## TaC (Fm$\bar{3}$m), pure shear stress on the (001) plane in the [110] direction
r2SCAN results
distance between the Ta-C neighbours that the load stretches most (at 0% shear strain): 2.231 Å
distance between the Ta-C neighbours that the load stretches most (at 1.4% shear strain): 2.231 Å
distance between the Ta-C neighbours that the load stretches most (at 3.5% shear strain): 2.233 Å
distance between the Ta-C neighbours that the load stretches most (at 7% shear strain): 2.239 Å
distance between the Ta-C neighbours that the load stretches most (at 10.5% shear strain): 2.250 Å
distance between the Ta-C neighbours that the load stretches most (at 14% shear strain): 2.266 Å